Tl3RbO2F4 (Pmc21) by GLLB-SC => calculated band gap in GLLB-SC 2.42 eV
Y2BrF5 (P21/c) by GLLB-SC => calculated band gap in GLLB-SC 7.93 eV